Formula & Space group & Case & Method & Remark & Result \\
\hline
orthorhombic YCrFeCoC & Pmmm, #47 & ε$_{biax}$ = -4.5% in the (001) plane & PET-OMat-S (machine-learned potential) & - & elastic strain energy 53.58 meV/atom; average in-plane stress (tensile positive) -17.28 GPa \\
monoclinic Ag$_3$Cu$_5$ & P2/m, #10 & +3% (001) biaxial strain, out-of-plane dimension fixed & DFT (PBEsol) & - & elastic strain energy 19.70 meV/atom; average in-plane stress (tensile positive) 7.457 GPa \\
K4Li2AlGaP4 & I222 & +1.5% biaxial strain in the (001) plane, other dimensions held & MACE-MPA-0+D3(BJ) (machine-learned potential) & - & elastic strain energy 2.768 meV/atom; average in-plane stress (tensile positive) 1.293 GPa \\
triclinic C$_4$H$_8$N$_2$O$_2$Se & P$\bar{1}$, #2 & [010] axis strained uniaxially by +1.5% & HSE06+D3 & doubtful: the differences between the cells may be largely numerical noise or rounding & elastic strain energy -0.032 meV/atom \\
Al4As3Sb & R3m & -2% uniaxial strain along [0001] & GFN1-xTB (tight binding) & - & elastic strain energy 2.599 meV/atom; axial stress under uniaxial loading (tensile positive) -1.829 GPa \\
CsCl-type IrAl & - & ε$_{biax}$ = +1.5% in the (111) plane & DFT (LDA) & - & elastic strain energy 8.618 meV/atom; average in-plane stress (tensile positive) 6.943 GPa \\
tetragonal KV$_2$S$_2$O & P4/mmm, #123 & ε$_{biax}$ = +1.6% in the (001) plane & PET-OMat-S (machine-learned potential) & - & elastic strain energy 6.509 meV/atom; average in-plane stress (tensile positive) 3.325 GPa \\
SnGe4Se5 & C2/m & +1% uniaxial strain along [100], other dimensions held & DFT (PBEsol) & - & elastic strain energy 0.641 meV/atom; axial stress under uniaxial loading (tensile positive) 1.021 GPa \\
monoclinic TiNb$_2$TaC$_4$ & P2/m, #10 & strained +3.6% in shear between [100] and [010] & MACE-MPA-0 (machine-learned potential) & - & elastic strain energy 8.885 meV/atom; stress in shear 7.155 GPa \\
monoclinic Ti$_2$NbVO$_8$ & P2/m, #10 & ε$_{biax}$ = +1.5% in the (001) plane & MACE-MPA-0 (machine-learned potential) & - & elastic strain energy 3.955 meV/atom; average in-plane stress (tensile positive) 3.765 GPa \\
tetragonal barium titanate & P4mm, #99 & [110] axis strained uniaxially by +2.4% & DFT (LDA) & - & elastic strain energy 6.277 meV/atom; axial stress under uniaxial loading (tensile positive) 6.816 GPa \\
monoclinic La$_2$TaNbO$_8$ & C2, #5 & ε$_{biax}$ = -1.5% in the (100) plane & SevenNet-l3i5 (machine-learned potential) & - & elastic strain energy 3.247 meV/atom; average in-plane stress (tensile positive) -2.577 GPa \\
orthorhombic Ti$_5$TaRu$_6$ & Cmmm, #65 & ε$_{biax}$ = -1% in the (100) plane & PET-OMat-S (machine-learned potential) & - & elastic strain energy 3.642 meV/atom; average in-plane stress (tensile positive) -3.959 GPa \\
tetragonal Pb$_4$STe$_3$ & P4/mmm, #123 & [001] axis strained uniaxially by +2% & DFT (r2SCAN) & - & elastic strain energy 4.350 meV/atom; axial stress under uniaxial loading (tensile positive) 2.040 GPa \\
Ca2TiRh3 & R-3m & +3.6% biaxial strain in the (11-20) plane, other dimensions held & PET-MAD-S 1.6 (machine-learned potential) & - & elastic strain energy 35.52 meV/atom; average in-plane stress (tensile positive) 8.054 GPa \\
IrBiS & P213 & -2.4% uniaxial strain along [001] & r2SCAN+D3(BJ)+SOC & - & elastic strain energy 9.046 meV/atom; axial stress under uniaxial loading (tensile positive) -6.271 GPa \\
tetragonal Co$_2$Pt$_4$AuCu & P4mm, #99 & ε$_{biax}$ = +3% in the (110) plane & DFT (PBEsol) & doubtful & elastic strain energy 17.10 meV/atom \\
orthorhombic Cu$_2$CdGeSe$_2$Te$_2$ & Fmm2, #42 & [100] axis strained uniaxially by -0.8% & PET-OMat-S (machine-learned potential) & - & elastic strain energy 0.310 meV/atom; axial stress under uniaxial loading (tensile positive) -0.453 GPa \\
monoclinic Na$_2$Li$_2$MgZnTe$_4$ & Cm, #8 & [010] axis strained uniaxially by +3.6% & PET-OMAD-S (machine-learned potential) & - & elastic strain energy 3.985 meV/atom; axial stress under uniaxial loading (tensile positive) 1.333 GPa \\
rhombohedral FeNi$_2$Au & R$\bar{3}$m, #166 & ε$_{biax}$ = -0.75% in the (0001) plane & CHGNet 0.3.0 (machine-learned potential) & - & elastic strain energy 1.157 meV/atom; average in-plane stress (tensile positive) -1.929 GPa \\
tetragonal W$_3$Mo$_3$Pt$_2$ & P$\bar{4}$m2, #115 & +2.4% (001) biaxial strain, out-of-plane dimension fixed & PET-OMat-S (machine-learned potential) & - & elastic strain energy 29.27 meV/atom; average in-plane stress (tensile positive) 11.87 GPa \\
α-quartz germanium dioxide & P3$_1$21, #152 & [0001] axis strained uniaxially by -1% & rigid-ion Morse (force field) & - & elastic strain energy 0.190 meV/atom; axial stress under uniaxial loading (tensile positive) -0.374 GPa \\
monoclinic Mo$_4$Rh$_8$Co$_3$Ni & Cm, #8 & ε$_{biax}$ = +2% in the (010) plane & DFT (r2SCAN) & doubtful & elastic strain energy 15.62 meV/atom; average in-plane stress (tensile positive) 8.947 GPa \\
triclinic Sn$_2$S$_3$Se & P$\bar{1}$, #2 & ε$_{biax}$ = -1.2% in the (001) plane & rev-vdW-DF2 & - & elastic strain energy 1.739 meV/atom; average in-plane stress (tensile positive) -0.903 GPa \\
Co2Ga2Ge & P-3m1 & +2% biaxial strain in the (0001) plane, other dimensions held & DFT (r2SCAN) & doubtful & elastic strain energy 12.28 meV/atom \\
monoclinic In$_3$GaSe$_3$S & Cm, #8 & +2% (100) biaxial strain, out-of-plane dimension fixed & MACE-MPA-0+D3(BJ) (machine-learned potential) & - & elastic strain energy 6.784 meV/atom; average in-plane stress (tensile positive) 1.833 GPa \\
monoclinic Ag$_9$Cu$_3$Sn$_4$ & Pm, #6 & -4.5% (010) biaxial strain, out-of-plane dimension fixed & DFT (r2SCAN) & doubtful & elastic strain energy 55.66 meV/atom \\
monoclinic In$_2$Cu$_2$Hf$_2$Se$_5$S & Pm, #6 & [100] axis strained uniaxially by +1.5% & MACE-MPA-0 (machine-learned potential) & - & elastic strain energy 0.462 meV/atom; axial stress under uniaxial loading (tensile positive) 0.406 GPa \\
rhombohedral CdZn$_3$SnO$_6$ & R3m, #160 & strained +6.75% in shear between [1$\bar{1}$00] and [0001] & DFT (r2SCAN) & - & elastic strain energy 5.947 meV/atom; stress in shear 2.327 GPa \\
monoclinic Sb$_2$STe$_2$ & P2/m, #10 & [010] axis strained uniaxially by -2% & PET-MAD-S 1.6+D3(BJ) (machine-learned potential) & - & elastic strain energy 2.064 meV/atom; axial stress under uniaxial loading (tensile positive) -1.120 GPa \\
triclinic C$_{20}$H$_{16}$Br$_2$ & P$\bar{1}$, #2 & ε$_{biax}$ = -1.6% in the (001) plane & r2SCAN+D3(BJ) & - & elastic strain energy 0.373 meV/atom; average in-plane stress (tensile positive) -0.391 GPa \\
rhombohedral Nb$_2$RuCo$_3$ & R$\bar{3}$m, #166 & ε$_{biax}$ = +1.5% in the (0001) plane & MACE-MPA-0 (machine-learned potential) & - & elastic strain energy 6.154 meV/atom; average in-plane stress (tensile positive) 4.807 GPa \\